Task: estimate the optB88-vdW//rev-vdW-DF2 result for CH2OH adsorbed on a (10-15) ruthenium surface already carrying 1.8 ethylcyclopentadienyl ligands per square nanometer (in-plane cell area 1.69 nm²) (remark: the same calculation in rev-vdW-DF2 missed its lab check on clean surfaces; the clean surface's cell may differ in width).
Answer: change in adsorption energy from the clean surface (positive if weaker) 0.34 eV

Q: What does rev-vdW-DF2 give for CH3CH2I on MeCp-covered Ir(111) (MeCp coverage 1.9 nm⁻²) (in-plane cell area 1.61 nm²) (remark: this method missed its lab check on clean surfaces; the clean surface's cell may differ in width)?
A: The change in adsorption energy from the clean surface (positive if weaker) is 0.21 eV.